According to HISS + one-dimensional multiphonon theory with HSE06 coupling, an interstitial N atom in monoclinic HfO2 (net spin moment: 0 μB for charge +1, 1 μB for charge 0, metastable defect configuration for charge +1) (remark: a lower electronic state was found; one vibration describes it poorly; the host also self-traps holes; such values missed their lab check badly, and real capture can be far faster) has a direct multiphonon capture cross-section at 300 K (hole capture at charge 0) of 1.2e-18 cm².